DFT results

Within RS-DDH, rhombohedral CB4Cl6O (space group R3m) is found to have a theoretical band gap of 7.00 eV. Within LDA, Lu2In3Ga3N8 (space group P3m1) (on the lattice of Sc2In3Ga3N8) is found to have a theoretical band gap of 0.77 eV. tetragonal AuLiCuPSe4 (space group I-4) (under uniaxial strain of +1% in the [001] direction) was studied in HSE06, where its theoretical band gap equals 1.42 eV. tetragonal Mg2HfZr7Zn2 (space group I4mm) was studied in r2SCAN+SOC, where its theoretical band gap equals 0.00 eV. Pd2AgAu (space group P2/m) was studied in HSE06, where its theoretical band gap equals 0.00 eV. Within HISS, LiLuZn (space group P-62m) is found to have a theoretical band gap of 0.00 eV. monoclinic InGaAl2P4 (space group Cm) (under biaxial strain of -4.5% in the (001) plane, other dimensions fixed) was studied in PBEsol, where its theoretical band gap equals 0.96 eV. rhombohedral NaRhS2 (space group R-3m) was studied in PBEsol+DMFT, where its theoretical band gap equals 1.16 eV. Within mBEEF, hexagonal TiCuIn (space group P63mc) (keeping the HfCuIn lattice) is found to have a theoretical band gap of 0.00 eV. Within PBEsol+D3(BJ), rhombohedral CsClF6 (space group R-3) is found to have a theoretical band gap of 3.44 eV. Within AM05, NbV3W2 (space group P3m1) is found to have a theoretical band gap of 0.00 eV. Zr3Si3N8 (space group R-3m) was studied in LDA, where its theoretical band gap equals 0.90 eV. Within PBEsol, cubic Be3ZnSe4 (space group P-43m) is found to have a theoretical band gap of 2.56 eV. Within TM, cubic PdCd (space group Pm-3m) is found to have a theoretical band gap of 0.00 eV. orthorhombic W2CoPt (space group Pmm2) was studied in r2SCAN, where its theoretical band gap equals 0.00 eV. Within WC, orthorhombic K2CaH3F (space group Immm) (+0.5% equibiaxial strain in (001)) is found to have a theoretical band gap of 3.15 eV. RbLaSnBr6 (space group P312) (+2% biaxial strain in the (11-20) plane, other dimensions held) was studied in r2SCAN+SOC, where its theoretical band gap equals 3.35 eV. orthorhombic In3Ga2P4As (space group Imm2) was studied in HSE06, where its theoretical band gap equals 1.34 eV. Within r2SCAN0, trigonal SrMg5As4 (space group P-3m1) (keeping the SrMg5P4 lattice) is found to have a theoretical band gap of 2.53 eV. Within LDA, rhombohedral ordered Al0.5Ga0.5Sb (space group R3m) (superlattice, 4/4 stacking) is found to have a theoretical band gap of 0.50 eV. orthorhombic CaEuPdPtGe6 (space group Amm2) was studied in HSEsol, where its theoretical band gap equals 0.00 eV. Within r2SCAN, ilmenite magnesium titanate (under uniaxial strain of -4.5% in the [0001] direction) is found to have a theoretical band gap of 3.88 eV. In the lab, unstrained MgTiO3 (R-3) shows a band gap of 3.7 eV (298 K). tetragonal KLiSe (space group P4/nmm) was studied in HSE06, where its theoretical band gap equals 3.68 eV. In2TiF6 (space group C2/m) (+3% shear strain between [001] and [010]) was studied in WC, where its theoretical band gap equals 1.48 eV.